Computed values

Lu2SeS2 (space group Immm, #71) by r²SCAN+rVV10 shifted to the HSE06 gap → refractive index in the long-wavelength limit 2.44, ε_∞ 5.97, 589 nm refractive index 2.60, static electronic birefringence 0.113, birefringence at 589 nm 0.152, constringence 12
Cs2CePm2Se6 (space group C2/m) by r²SCAN+rVV10 shifted to the HSE06 gap → refractive index in the long-wavelength limit 2.28, ε_∞ 5.21, 589 nm refractive index 2.57, static electronic birefringence 0.212, birefringence at 589 nm 0.428, direct absorption onset at α = 1 μm⁻¹ 2.31 eV
AgRbCsSb (space group Ama2, #40) by r²SCAN+rVV10 shifted to the HSE06 gap → refractive index in the long-wavelength limit 2.59, ε_∞ 6.69, 589 nm refractive index 3.31, static electronic birefringence 0.392, birefringence at 589 nm 0.872, direct absorption onset at α = 1 μm⁻¹ 2.09 eV
FrMnF3 (space group Pm-3m) by r²SCAN+U shifted to the HSE06 gap → refractive index in the long-wavelength limit 1.63, ε_∞ 2.64, 589 nm refractive index 1.64, constringence 72, direct absorption onset at α = 1 μm⁻¹ 6.96 eV, theoretical optical absorption onset relative to E_g 1.11 eV